DFT results

compound  case  method  remark  ground-state Bader charge of Ir [e]  net Bader charge of the core-ionized iridium atom, core-hole charge included [e]
pristine Ir(111)  surface Ir atom (bonded to 9 Ir, and to W of the adsorbate; 0.3 Å above the adsorbate-free surface's top heavy atom) beside the adsorbed product of the step WF5* → WF4* + F* (earlier: WF6 dissociates at its bond to F), surface concentration Γ = 0.98 nm⁻²  r2SCAN on r2SCAN+rVV10 geometries  the product may have lower forms  -0.36  -0.49